DFT results

crystal & symmetry & system & functional & remark & result \\
\hline
titanium aluminium carbide 312 MAX phase & - & +3% [0001] uniaxial strain & r2SCAN meta-GGA & - & N(E) within ~0.4 eV of E$_{F}$ 0.310 states/eV per atom \\
V5B2Si & I4/mcm & -2% biaxial strain in the (001) plane & DFT (PBEsol) & - & N(E) within ~0.4 eV of E$_{F}$ 0.457 states/eV per atom; energy relative to the unstrained structure 15.64 meV/atom; mean in-plane normal stress in the tension-positive convention -11.57 GPa \\
Hf$_{5}$InN$_{6}$ & C2/m & - & DFT-LDA & - & N(E) within ~0.4 eV of E$_{F}$ 0.249 states/eV per atom \\
MoS2 & P21/m & - & LAK & - & N(E) within ~0.4 eV of E$_{F}$ 0.279 states/eV per atom \\
trigonal W2V2S5Se3 & P3m1, no. 156 & - & PW91 & - & N(E) within ~0.4 eV of E$_{F}$ 0.277 states/eV per atom; spin polarization near the Fermi level -12.41 %; max. atomic spin moment m$_{s}$ 0.715 μ_B \\
W$_{3}$VS$_{6}$Se$_{2}$ & P3m1 & - & DFT (PBE) & - & N(E) within ~0.4 eV of E$_{F}$ 0.166 states/eV per atom; spin polarization near the Fermi level -29.45 %; max. atomic spin moment m$_{s}$ 0.982 μ_B \\
ordered SnGe$_{2}$Ta$_{0.5}$Nb$_{1.5}$Sb & I4mm & - & DFT (PBEsol) & - & N(E) within ~0.4 eV of E$_{F}$ 0.333 states/eV per atom \\
Ga$_{3}$B$_{3}$N$_{5}$As & P3m1 & biaxially strained by -1.6% in the (0001) plane & DFT-LDA & doubtful & N(E) within ~0.4 eV of E$_{F}$ 0.115 states/eV per atom \\
ordered Ti$_{1.5}$Zr$_{0.5}$NbN$_{3}$ & P3m1 & - & DFT (PBEsol) & - & N(E) within ~0.4 eV of E$_{F}$ 0.421 states/eV per atom \\
Li4MnCo3O8 & R-3m & -1% biaxial strain in the (0001) plane & DFT (PBEsol) & doubtful & N(E) within ~0.4 eV of E$_{F}$ 0.293 states/eV per atom \\
Ta$_{4}$MnS$_{8}$ & P6$_{3}$/mmc & (0001) biaxial strain, ε$_{∥}$ = +2.4%, ε$_{⊥}$ = 0 & DFT (PBE) & doubtful & N(E) within ~0.4 eV of E$_{F}$ 0.362 states/eV per atom; spin polarization near the Fermi level 18.98 % \\
Nb4AlC3 & P63/mmc & +2.4% shear strain between [1-100] and [11-20] & DFT-LDA & - & N(E) within ~0.4 eV of E$_{F}$ 0.291 states/eV per atom \\